Computed values

the post-reactive complex for MoO<sub>2</sub>(C<sub>2</sub>H<sub>5</sub>)Cl + Zn(C<sub>2</sub>H<sub>5</sub>)<sub>2</sub> → MoO<sub>2</sub>(C<sub>2</sub>H<sub>5</sub>)<sub>2</sub> + Zn(C<sub>2</sub>H<sub>5</sub>)Cl (ligand exchange, gas phase) (spin singlet) was studied in ωB97X-V, where its zinc–chlorine distance for the bond that the reaction forms equals 2.29 angstrom and its MBO(Zn–Cl) for the bond formed during the reaction equals 0.58.